DFT results

| crystal | symmetry | system | method | remark | result |
|---|---|---|---|---|---|
| AlZn$_{7}$ | #225 | - | r2SCAN | - | mean density of states in a window of roughly ±0.4 eV centred on E$_{F}$ 0.293 states/eV per atom |
| Cu$_{2}$GeTe$_{3}$ (copper germanium telluride) | #44 | - | PBEsol | - | volume per atom 26.2 Å^3/atom |
| SnGe2Si3N8 | R-3m | - | GW (G0W0 from HSE06) | - | theoretical max. energy gap near E$_{F}$ 3.634 eV; theoretical energy gap between occupied and unoccupied states 3.634 eV |
| BiNO$_{4}$ | #39 | - | MACE-MPA-0+D3(BJ) (machine-learned potential) | without LO-TO splitting | maximum zone-center phonon frequency (no LO-TO splitting) 1591 cm⁻¹ |
| Pb$_{6}$YSr | #225 | - | HSE06 | - | theoretical bandgap energy 0.00 eV |
| Ir$_{6}$Zr$_{2}$B | #225 | (111) facet, 4.6 Å slab | HSE06 | doubtful | work function 5.00 eV |
| Al3B2As5 | Imm2 | - | PBEsol | - | longitudinal sound velocity v$_{l}$ (polycrystalline) 6.250 km s⁻¹; isotropic aggregate V$_{S}$ 3.646 km s⁻¹; Debye temperature from elastic constants 453.0 K |
| Cu$_{2}$SnS$_{3}$ (dicopper tin trisulfide) | #36 | (100) facet, 5.7 Å slab | AM05 | - | electron affinity 4.47 eV |
| NbTiHf$_{2}$Si$_{8}$ | #21 | neutral Si vacancy (next to 2 Hf, 9 Si and 3 Ti), supercell of 36 atoms | PBEsol | - | mean density of states in a window of roughly ±0.4 eV centred on E$_{F}$ 0.372 states/eV per atom |
| BaN3Cl | P21/m | (010) surface, 4.4 Å film | PBEsol | - | theoretical bandgap energy 4.29 eV |
| Sc3HfO | Cm | - | MACE-MPA-0 (machine-learned potential) | - | volume per atom 18.9 Å^3/atom |
| Ni$_{5}$Pd | #187 | - | HSE06 | doubtful: the run may have ended in a false, metastable or unconverged electronic or spin state | net magnetization 0.75 μ_B/atom |